DFT results

Pt5Cd (space group P4/mmm)
functional: DFT-HSE06
formation energy: -0.15 eV per atom

Ag$_{2}$NaInBr$_{4}$ (space group #10)
functional: DFT-HSE06
formation energy: -0.86 eV per atom